DFT results

PBEsol (partly with r²SCAN force constants) + T-matrix and Boltzmann transport run on C (space group Fd3̄m, No. 227), Br_C, charge +1, no free-carrier scattering, 1e20 defects/cm³ (remark: the same calculation in r2SCAN missed its lab check on dopants that give free carriers; from a small supercell, whose images affect the defect strongly; the force constants are rough) finished: phonon thermal conductivity at 300 K with mean free paths limited to 20 nm by boundary scattering = 60.7 W m-1 K-1, phonon thermal conductivity at 300 K with mean free paths limited to 100 nm by boundary scattering = 148 W m-1 K-1, phonon thermal conductivity at 300 K with mean free paths limited to 1000 nm by boundary scattering = 247 W m-1 K-1
r²SCAN + T-matrix and Boltzmann transport run on 4H-SiC, Ta_Si, 4H polytype, quasi-cubic (k) Si site, charge +1, no free-carrier scattering, averaged over directions (remark: this method missed its lab check on dopants that give free carriers; the defect's scattering is probably a little low) finished: κ_lat(300 K) at a defect concentration of 1×10¹⁷ cm⁻³ = 421 W m-1 K-1, κph (T = 300 K, n_def = 1 × 10¹⁸ cm⁻³) = 382 W m-1 K-1, phononic thermal conductivity at 300 K with 1 × 10¹⁹ defects per cubic centimetre = 283 W m-1 K-1, 300 K lattice thermal conductivity at a defect density of 1E20 cm-3 = 133 W m-1 K-1
HSE06 (partly with r²SCAN force constants) + T-matrix and Boltzmann transport run on zinc blende InP, As_In, neutral, 1e20 defects/cm³ (remark: the same calculation in r2SCAN missed its lab check; from a small supercell, whose images affect the defect strongly) finished: κL (300 K, defect mass perturbation only) = 53.8 W m-1 K-1, lattice thermal conductivity at 300 K with defect scattering from force-constant changes only = 19.4 W m-1 K-1
r²SCAN + T-matrix and Boltzmann transport run on β-Ga2O3 (space group C2/m), Li on Ga's site, tetrahedral Ga site, charge -2, no free-carrier scattering, 1e20 defects/cm³, averaged over directions (remark: this method missed its lab check on dopants that give free carriers; the defect's scattering is probably a little low; the change in the bonds probably reaches beyond the atoms calculated) finished: lattice thermal conductivity at 300 K with defect scattering from force-constant changes only = 16.0 W m-1 K-1